When the reaction Si-H* + Al(NMe2)3 → Si-Al(NMe2)2* + HNMe2 (ligand exchange on a hydrogen-ended surface) on Si(100)-(2×1), with one H on each dimer atom (1.18 nm² cell) is calculated with r2SCAN+rVV10, the out-of-plane dipole moment change per cell from the starting surface to the transition state (outward positive) is 0.75 e Å, the net Hirshfeld charge on the reacting Si centre at the saddle point is -0.05 e, the net Hirshfeld charge on the reacting H centre at the saddle point is 0.01 e, the net Hirshfeld charge on the reacting Al centre at the saddle point is 0.54 e, the net Hirshfeld charge on the reacting N centre at the saddle point is -0.13 e and the change in outward dipole moment per cell from the pre-reaction to the post-reaction surface (any gaseous product removed) is 0.24 e Å.